First-principles data

According to rev-vdW-DF2 on r²SCAN+rVV10 geometries, one Kr atom in PSG with a 1:8 P:Si atomic ratio (modeled as Si₃₂P₄O₇₄) (lowest-energy site in one cell, centered 3.02 Å from the nearest atom of the pristine glass, shortest contact Kr–O 3.21 Å) (remark: not checked against measurements; the glass is a bond-switching model) has a solution energy (from the free gas, negative if bound) of -0.19 eV. According to r2SCAN, Mn on N's site in Ti2N [P42/mnm] (remark: not checked against measurements) has a solution energy (against bulk Mn and N2) of 7.05 eV. At the RPBE on r²SCAN geometries level, Mg on the Ti site (Mg_Ti) in titanium disilicide [Fddd, #70] (remark: not checked against measurements) shows a solution energy (against bulk Mg and bulk Ti) of 2.88 eV. At the r²SCAN+rVV10 level, one NH3 molecule in low-k organosilicate glass (SiCOH) with a 1:1 CH3:Si ratio (Si₂₂C₂₂O₃₃H₆₆ supercell) (energetically preferred site in one glass model, centered 2.28 Å from the nearest atom of the unperturbed network, closest approach H–H at 2.31 Å) (remark: not checked against measurements; the glass is a bond-switching model) shows a solution energy (from the free gas, negative if bound) of -0.43 eV and a zero-point correction to the solution energy of 0.06 eV.